Computed values

HSE03 gives MgCdZnS₃ (space group P3m1, No. 156) a calculated band-gap energy of 1.62 eV.